According to r²SCAN, of the electrons alone, at long wavelengths, MgHfF₆ (R-3) has a refractive index (RI) of 1.405 and a linear birefringence of 0.001.

At the r²SCAN+rVV10 level, LiBaBi (P-6m2) shows a volume per atom of 33.2 Å^3/atom.